DFT results

When the initial uptake of bis(acetylacetonato)dioxomolybdenum with no inhibitor on Mo(110) (bare) versus β-phase Si3N4(0001) terminated by OH at 6.0 per nm² and NH at 6.0 per nm² (precursor supplied at 10 Pa) is calculated with transition-state theory on rev-vdW-DF2//r2SCAN+rVV10 (no better than guessing on published processes) (remark: this method missed its lab check on sticking probabilities; first steps on ideal surfaces, not a film's selectivity; the slab has a lower form; this approach missed its lab check on selectivity; uptake on Mo(110) may be too high), the log10 of the uptake rate on Mo(110) over that on hydroxylated Si3N4 at 150 °C is 2.0, the log10 of the uptake rate on Mo(110) over that on hydroxylated Si3N4 at 250 °C is 3.0 and the log10 of the uptake rate on Mo(110) over that on hydroxylated Si3N4 at 350 °C is 3.6.